Task: estimate the HSE06 ΔSCF on r2SCAN+rVV10 geometries result for a surface In atom (bonded to 5 O, and to O of the adsorbate; 1.5 Å below the adsorbate-free surface's top heavy atom) beside reacted acetylacetone (enol) (split into C5H7O2 (on In) and H (on O)) on fluorinated bixbyite In2O3(111), with 3.4 bridging F per nm² (coverage 0.56 per nm²) (remark: its lab check passed, but had no case like this; its calibration, in a metal, may not carry over; other products may be lower).
Answer: binding energy Eb of the indium 3d5/2 level with respect to the vacuum level of the surface without adsorbates (calibrated to one measured line) 450.46 eV